Compound & System & Theory & Remark & Result \\
\hline
amorphous mixed oxide of indium, gallium and zinc in the atomic proportions 1:3:6 & O atom (bonded to 1 Ga and 2 Zn; 3.78 Å from the defect) at interstitial H (charge -1; as a hydroxyl; nearest metals Zn at 2.4 Å, Ga at 2.4 Å, Zn at 2.6 Å, Ga at 2.9 Å and Zn at 3.2 Å) & LAK on r2SCAN geometries & such values missed their lab check; a learned potential made the glass; it may ionize in a larger cell; metals trap two of the electrons, and in HSE06 such forms are almost never as stable as charge +1 & ¹⁷O quadrupole coupling C_Q (eQV_zz/h) 5.59 MHz \\
amorphous mixed oxide of indium, gallium and zinc in the atomic proportions 1:1:2 & O atom (bonded to 1 In and 2 Zn; 3.62 Å from the defect) at an O vacancy holding one H (charge -1; as H on metal; the missing O was bonded to 1 In, 1 Ga and 2 Zn; nearest metals In at 1.7 Å, In at 2.1 Å, Zn at 2.2 Å, Ga at 2.7 Å and Zn at 3.2 Å) & HSE06 on r2SCAN geometries & such values missed their lab check; a learned potential made the glass; metals trap two of the electrons, and in HSE06 such forms are almost never as stable as charge +1; includes a lasting rearrangement of the glass & ¹⁷O quadrupole coupling C_Q (eQV_zz/h) 5.12 MHz \\
a-InGaZnO₄ cooled at a rate of 3 × 10¹² K/s & O atom (bonded to 1 In, 2 Ga and 1 Zn; 2.84 Å from the defect) at an O vacancy (charge +2; the missing O was bonded to 3 In; nearest metals In at 2.3 Å, In at 2.6 Å, In at 2.7 Å, Ga at 2.8 Å and Ga at 3.1 Å) & r²SCAN & such values missed their lab check; a learned potential made the glass & ¹⁷O quadrupole coupling C_Q (eQV_zz/h) -1.57 MHz; EFG asymmetry parameter η 0.23 \\
amorphous In-Ga-Zn oxide (In:Ga:Zn = 5:1:6) & O atom (bonded to 2 In and 1 Zn; 2.39 Å from the defect) at interstitial H (charge +1; as a hydroxyl; nearest metals Zn at 2.5 Å, Zn at 2.6 Å, In at 2.7 Å, In at 3.0 Å and Zn at 3.3 Å) & r²SCAN & such values missed their lab check; a learned potential made the glass & ¹⁷O quadrupole coupling C_Q (eQV_zz/h) 4.39 MHz; EFG asymmetry parameter η 0.52 \\
amorphous indium gallium oxide with an atomic In:Ga ratio of 3:1 & O atom (bonded to 3 In at 2.05 to 2.13 Å), non-defective cell, melt-quench realization 2 & r²SCAN & such values missed their lab check; a learned potential made the glass & ¹⁷O quadrupole coupling C_Q (eQV_zz/h) 2.26 MHz; EFG asymmetry parameter η 0.32 \\
amorphous indium gallium oxide with an atomic In:Ga ratio of 1:1 & O atom (bonded to 2 In and 1 Ga; 3.33 Å from the defect) at an O vacancy (charge 0; the missing O was bonded to 2 In and 1 Ga; nearest metals Ga at 1.5 Å, In at 1.7 Å, In at 2.7 Å, Ga at 3.1 Å and Ga at 3.2 Å) & HSE06 on r2SCAN geometries & such values missed their lab check; a learned potential made the glass & ¹⁷O quadrupole coupling C_Q (eQV_zz/h) -3.05 MHz \\
amorphous indium zinc oxide with an atomic In:Zn ratio of 2:1 & O atom (bonded to 2 In and 2 Zn; to 2 In and 1 Zn without the defect; 2.65 Å from the defect) at interstitial H (charge -1; as H on metal; nearest metals In at 1.8 Å, In at 2.1 Å, In at 2.7 Å, Zn at 3.1 Å and Zn at 3.4 Å) & HSE06 on r2SCAN geometries & such values missed their lab check; a learned potential made the glass; usually not the lowest form at this charge; the sign means little, as η is near 1 & ¹⁷O quadrupole coupling C_Q (eQV_zz/h) -2.72 MHz \\
amorphous In-Ga-Zn oxide (In:Ga:Zn = 2:2:1) & O atom (bonded to 4 In; 2.81 Å from the defect) at interstitial H (charge +1; as a hydroxyl; nearest metals In at 2.6 Å, Ga at 2.6 Å, In at 2.7 Å, Ga at 2.7 Å and Ga at 3.0 Å) & r²SCAN & such values missed their lab check; a learned potential made the glass & ¹⁷O quadrupole coupling C_Q (eQV_zz/h) 1.35 MHz; EFG asymmetry parameter η 0.60 \\
amorphous mixed oxide of indium, gallium and zinc in the atomic proportions 2:1:1 & O atom (bonded to 1 In and 2 Ga at 1.85 to 2.15 Å), non-defective cell, melt-quench realization 5 & r²SCAN & such values missed their lab check; a learned potential made the glass & ¹⁷O quadrupole coupling C_Q (eQV_zz/h) 6.10 MHz; EFG asymmetry parameter η 0.56 \\
amorphous indium zinc oxide with an atomic In:Zn ratio of 5:1 & O atom (bonded to 3 In and 1 Zn; 3.63 Å from the defect) at an O vacancy holding two H (charge +2; as one H on metal and a hydroxyl; the missing O was bonded to 4 In and 1 Zn; nearest metals Zn at 2.0 Å, In at 2.3 Å, In at 2.6 Å, In at 2.7 Å and In at 2.8 Å) & r²SCAN & such values missed their lab check; a learned potential made the glass & ¹⁷O quadrupole coupling C_Q (eQV_zz/h) -2.70 MHz; EFG asymmetry parameter η 0.12 \\
amorphous mixed oxide of indium, gallium and zinc in the atomic proportions 1:4:1 & O atom (bonded to 4 Ga; to 3 Ga without the defect; 2.08 Å from the defect) at an O vacancy (charge +2; the missing O was bonded to 3 Ga; nearest metals Ga at 1.8 Å, Ga at 2.1 Å, Ga at 2.3 Å, In at 2.8 Å and Ga at 3.3 Å) & LAK on r2SCAN geometries & such values missed their lab check; a learned potential made the glass; includes a lasting rearrangement of the glass & ¹⁷O quadrupole coupling C_Q (eQV_zz/h) -1.57 MHz \\
amorphous In-Ga-Zn oxide (In:Ga:Zn = 1:3:2) & O atom (bonded to 1 In, 1 Ga and 1 Zn; 2.96 Å from the defect) at an O vacancy (charge +2; the missing O was bonded to 2 In, 1 Ga and 1 Zn; nearest metals Ga at 2.1 Å, In at 2.3 Å, Zn at 2.5 Å, In at 2.7 Å and Ga at 3.6 Å) & LAK on r2SCAN geometries & such values missed their lab check; a learned potential made the glass; includes a lasting rearrangement of the glass & ¹⁷O quadrupole coupling C_Q (eQV_zz/h) 4.00 MHz \\
amorphous mixed oxide of indium, gallium and zinc in the atomic proportions 1:1:4 & O atom (bonded to 4 Zn at 1.92 to 2.03 Å), non-defective cell, melt-quench realization 2 & LAK on r2SCAN geometries & such values missed their lab check; a learned potential made the glass & ¹⁷O quadrupole coupling C_Q (eQV_zz/h) 1.79 MHz \\
amorphous mixed oxide of indium, gallium and zinc in the atomic proportions 4:1:1 & O atom (bonded to 3 In and 1 Zn at 2.04 to 2.29 Å), non-defective cell, melt-quench realization 2 & HSE06 on r2SCAN geometries & such values missed their lab check; a learned potential made the glass & ¹⁷O quadrupole coupling C_Q (eQV_zz/h) 1.65 MHz \\
amorphous mixed oxide of indium, gallium and zinc in the atomic proportions 4:2:3 & O atom (bonded to 1 In, 1 Ga and 1 Zn; 2.98 Å from the defect) at an O vacancy holding one H (charge +1; as H on metal; the missing O was bonded to 1 In, 1 Ga and 1 Zn; nearest metals Ga at 1.9 Å, Zn at 2.3 Å, In at 2.6 Å, Zn at 3.0 Å and In at 3.5 Å) & HSE06 on r2SCAN geometries & such values missed their lab check; a learned potential made the glass & ¹⁷O quadrupole coupling C_Q (eQV_zz/h) 4.49 MHz \\
amorphous mixed oxide of indium, gallium and zinc in the atomic proportions 2:1:2 & O atom (bonded to 3 In and 1 Zn; 2.74 Å from the defect) at an O vacancy (charge 0; the missing O was bonded to 2 In and 2 Zn; nearest metals Zn at 1.6 Å, Zn at 1.7 Å, In at 1.9 Å, In at 2.6 Å and Ga at 3.4 Å) & HSE06 on r2SCAN geometries & such values missed their lab check; a learned potential made the glass & ¹⁷O quadrupole coupling C_Q (eQV_zz/h) -1.98 MHz \\